* 3C-SiC [F-43m, #216], Au_Si, 3C polytype, charge -1, spin 1, about C3v symmetry, nucleus: C with 3 Si at 1.83 to 1.85 Å and 1 Au at 2.14 Å, 2.14 Å from the atom with the most spin, mean of 3 alike: PBEsol on HSE06 geometries (remark: the ground state is unsure) ¹³C Fermi contact term a 10.4 MHz, ¹³C anisotropic hyperfine parameter b (A∥ = a + 2b) 11.7 MHz, Voronoi spin population of the atom 0.275 electrons
* C [Fd-3m], Zr on C's site, charge -1, spin 1/2, about D2d symmetry, nucleus: C with 4 C at 1.53 to 1.57 Å, 2.96 Å from the atom with the most spin, mean of 8 alike: r2SCAN on HSE06 geometries (remark: in a test radical the isotropic part was over 25% off the all-electron value) ¹³C Fermi contact term a 9.13 MHz, ¹³C anisotropic hyperfine parameter b (A∥ = a + 2b) 0.36 MHz